- gas-phase dissociative electron attachment e⁻ + GaMe(NMe2)2 → GaMe(NMe2)⁻ + NMe2: ωB97M-V//ωB97X-D3(BJ) (remark: not checked against measurements) thermochemical threshold at 0 K 1.91 eV
- Br⁺ + I + 2e⁻ channel in the electron ionization of gas-phase IBr: r²SCAN-D4//ωB97X-D3(BJ) (remark: not checked against measurements) thermochemical threshold at 0 K 13.60 eV